Calculated properties

We ran LAK on r2SCAN geometries on an O atom (bonded to 1 In, 2 Ga and 1 Zn; 3.07 Å from the defect) at an O vacancy holding one H (charge +1; as H on metal; the missing O was bonded to 3 In and 1 Zn; nearest metals In at 2.1 Å, In at 2.1 Å, In at 2.5 Å, Zn at 2.7 Å and Ga at 3.1 Å) in amorphous InGaZnO4 (cooled at 3 K/ps) (remark: such values missed their lab check; a learned potential made the glass) and found that its quadrupole coupling C_Q of ¹⁷O is -2.40 MHz.